Computed values

| crystal | system | functional | remark | result |
|---|---|---|---|---|
| Re_i in amorphous Hf41Si11N48 | optimized from starting points in the largest free-volume pockets, avg. over sites | RPBE on r2SCAN geometries | the same calculation in r2SCAN missed its lab check; a learned potential made the glass; single hops understate the barrier to diffusion | minimum single-hop barrier 1.45 eV; saddle-point solution energy of the lowest-barrier hop vs. bulk Re 2.77 eV |
| P_i in amorphous Ni50Ta50 | optimized from starting points in the largest free-volume pockets, avg. over sites | RPBE on r2SCAN geometries | the same calculation in r2SCAN missed its lab check; a learned potential made the glass; single hops understate the barrier to diffusion | minimum single-hop barrier 1.12 eV |
| Pd_i in amorphous Pd80Si20 | optimized from starting points in the largest free-volume pockets, avg. over sites | RPBE on r2SCAN geometries | the same calculation in r2SCAN missed its lab check; a learned potential made the glass; some hops end in hardly any well; single hops understate the barrier to diffusion | minimum single-hop barrier 0.86 eV |
| an extra Pt atom in amorphous Ta50N32O18 | relaxed from the largest voids, mean over sites | r2SCAN | this method missed its lab check; a learned potential made the glass; other atoms move most in some hops; the glass settled further at some sites; single hops understate the barrier to diffusion | minimum single-hop barrier 1.85 eV; saddle-point solution energy of the lowest-barrier hop vs. bulk Pt 2.02 eV |